Calculated properties

Crystal & Space group & Functional & Remark & ΔE$_{mix}$ vs. Pmmm CsKPdCl$_4$ and Pmmm CsKPdI$_4$ [meV per atom] \\
\hline
monoclinic CsKPdI$_2$Cl$_2$ & P2/m & r²SCAN & doubtful: the cell and its end members may not have kept one structure & -1.329 \\